First-principles data

When the dissociation step *CHNH2 → *NH2 + *CH on the (10-11) facet of Ru is calculated with harmonic transition-state theory on rev-vdW-DF2 (remark: this method missed its lab check on barriers), the log10 k_fwd (s⁻¹) at 200 °C is 4.4, the log10 k_fwd (s⁻¹) at 300 °C is 6.0, the log10 k_fwd (s⁻¹) at 400 °C is 7.1 and the 300 °C reverse rate constant per site at unit coverages, log10(k/s⁻¹) is -6.0.